Calculated properties

Q: What does r²SCAN+SOC give for the (010) MgIrP surface (P21/c) (d_slab = 5.2 Å)?
A: The density of states within about 0.2 eV of the Fermi energy is 0.482 states/eV per atom.

Task: estimate the r²SCAN+D3(BJ)-ATM result for ZrCuSn (P63mc).
Answer: ΔEf -0.45 eV per atom

Q: What does HSE06 hybrid DFT give for a (001) surface slab of Co2Ag2Cu (slab thickness of about 11 Å, indexed in the ordered cell, Ag atoms nearest the surface replaced with Ru) (remark: doubtful)?
A: The work function φ is 4.74 eV.

Q: What does r2SCAN meta-GGA give for V6GaPd (Pm-3)?
A: The density of states within about 0.4 eV of the Fermi energy is 1.283 states/eV per atom.

Task: estimate the PET-OMAD-S (machine-learned potential) result for BeAg2SnSe4 (I-42m).
Answer: K0 57 GPa

Q: What does DFT (PBEsol) give for a La-on-Mo substitution in Cr3Si-type Mo3Sn (dopant: La, 8.33%)?
A: The density of states within about 0.4 eV of the Fermi energy is 0.603 states/eV per atom.

Task: estimate the DFT (PBEsol) result for a (110) film of Ba3Ag5 (about 9 Å thick, with Sr for the outermost Ba).
Answer: average distance from each atom to its closest neighbor 2.918 angstrom, height difference Δz between the highest and lowest atoms 7.291 angstrom and distance from a substituted site to the nearest host atom in the film 3.086 angstrom

Task: estimate the SevenNet-l3i5+D3(BJ) (machine-learned potential) result for InSbS (Cm).
Answer: volume per atom 27.0 Å³/atom